Simulation summary

PBE0-D3(BJ)//ωB97X-D3(BJ) run on gas-phase addition reaction of MoO₂Br₂ with H₂ giving Mo(OH)₂Br₂ (remark: not checked against measurements) finished: activation enthalpy at 298 K (from separated reactants, singlet path) = 193.8 kJ/mol